Compound  Symmetry  Method  Remark  ΔE_mix vs. P4/nmm TiWCu and P4/nmm TiNbCu [meV per atom]
Ti4NbW3Cu4  I4mm  LDA  doubtful: it includes the strain energy of another functional's geometry  -1.032